crystal & space group & theory & average volume per atom [Å^3/atom] \\
\hline
cubic Hg1 N1 Sc3 & Pm$\bar{3}$m & r²SCAN & 17.3 \\